Simulation summary

Formula	Space group	Method	Result
Sn2Al2Sr3	Immm	r2SCAN	absorption of a small sphere in water (400 to 700 nm) 12 μm²/μm³; absorption of a small sphere in water (700 to 1350 nm) 3.6 μm²/μm³
C26H48N2O4	P-1	r²SCAN+rVV10 shifted to the HSE06 gap	refractive index at 589 nm (at 29° from c) 1.54; refractive index at 589 nm (at 51° from b) 1.63; refractive index at 589 nm (at 39° from a) 1.67
Al2EuCl8	P2/c	r²SCAN+rVV10	elastic constant (C11) 16.1 GPa; elastic constant (C12) 5.8 GPa; elastic constant (C13) 11.7 GPa; elastic constant (C22) 44.3 GPa; elastic constant (C23) 14.9 GPa; elastic constant (C33) 36.2 GPa
VSr2Cl6	P21/c	r²SCAN+U+rVV10	mean electron effective mass 11.00 electron masses
HgMgSe2	Pna21	HSE06	calculated least direct gap 1.75 eV; calculated band gap with spin-orbit coupling 1.64 eV; calculated least direct gap with spin-orbit coupling 1.64 eV
ZnY3	Immm	r2SCAN	elastic constant (C44) 25.9 GPa; elastic constant (C55) 38.4 GPa; elastic constant (C66) 37.0 GPa
Na2Ca3PuO6	C2/m	r2SCAN	volume 13.7 Å³ per atom
AlAu4Ag2Y	R-3m	r2SCAN	colour CIELAB (L*) 87; colour CIELAB (a*) -1; colour CIELAB (b*) 2; colour CIELAB (C*) 2
Pt5Fe	Cmmm	r2SCAN	shear modulus 90.2 GPa; Young's modulus 242 GPa; Poisson ratio 0.34; density 19.2 g/cm³; hydrostatic bulk modulus 253 GPa; universal anisotropy index 0.47
PtTb7I12	R-3	r²SCAN+rVV10 shifted to the HSE06 gap	refractive index at long wavelengths 3.04; electronic permittivity 9.22; refractive index at 589 nm 2.18; birefringence at long wavelengths 0.443; birefringence at 589 nm 0.054; onset of direct absorption at 1 per μm 0.60 eV
KHg2RhF8	P2/m	r²SCAN shifted to the HSE06 gap	refractive index at 589 nm (at 27° from a) 1.71; refractive index at 589 nm (along b) 1.84; refractive index at 589 nm (at 39° from c) 1.91
NpEr3K3S8	R-3m	r²SCAN+rVV10	distance to the next valence band of its spin 0.02 eV
Pd4Ca2As3	I-4m2	r2SCAN	unscreened plasma energy of free electrons 3.46 eV; least unscreened plasma energy over polarisations 2.29 eV; lowest plasmon 14.04 eV; plasmonic quality −ε1/ε2 at 633 nm 0.20; sunlight absorbed by an opaque piece 48 %; daylight through a 10 nm film 36 %
NbIrP	P-62m	r2SCAN	reflectance (450 nm) 48 %; reflectance (550 nm) 50 %; reflectance (633 nm) 56 %; reflectance (650 nm) 55 %
Na3B6O10Cl	P212121	r2SCAN	elastic constant (C11) 45.8 GPa; elastic constant (C12) 43.4 GPa; elastic constant (C13) 9.1 GPa; elastic constant (C22) 115 GPa; elastic constant (C23) 12.5 GPa; elastic constant (C33) 140 GPa
Pd2SrGe	Pnma	r2SCAN	field gradient Vzz (Sr) 4.94 ×10²¹ V/m²; field gradient's asymmetry (Sr) 0.46; quadrupole coupling size (Sr) 36.4 MHz; highest NQR line (Sr) 5.97 MHz; field gradient Vzz (Pd) 6.96 ×10²¹ V/m²; field gradient's asymmetry (Pd) 0.76